Calculated properties

## a free-standing (111) film of 5 cation layers cut from polar orthorhombic (Pca21) ZrO2, polar axis c, with 3 H2O taken up on each face per 46 Å² cell
one-shot HSE06 on r2SCAN+rVV10 orbitals and geometries results
remark: not checked against measurements; includes the effect of the field from its faces' net charge
excess energy per surface area (mean of both faces, relative to the crystal and free H2O at 0 K): 0.094 J/m²
energy relative to the bulk monoclinic (P21/c) phase and free H2O at 0 K: 89.3 meV per cation

## slab model of the orthorhombic Pca21 HfO2 (001) surface (free-standing, 6 cation layers), polar axis c, with 2 × (OH⁻ added on the positive face and H⁺ added on the negative face) per 26 Å² cell, faces named by its polarization as cut
one-shot HSE06 on r2SCAN+rVV10 orbitals and geometries results
remark: not checked against measurements; the film left that phase as it relaxed, and what it became depends on the search
excess energy per surface area (mean of both faces, relative to the crystal and free H2O at 0 K): 0.251 J/m²
energy relative to the bulk monoclinic (P21/c) phase and free H2O at 0 K: 140.2 meV per cation

## slab model of the orthorhombic Pca21 Hf0.5Zr0.5O2 (111) surface (free-standing, 5 cation layers), P ∥ c, alternating Hf/Zr planes, 4 H2O(ads)/45 Å² on each face
PBEsol on r2SCAN+rVV10 geometries results
remark: not checked against measurements; includes the effect of the field from its faces' net charge
excess energy per surface area (mean of both faces, relative to the crystal and free H2O at 0 K): -0.279 J/m²
energy relative to the bulk monoclinic (P21/c) phase and free H2O at 0 K: -23.8 meV per cation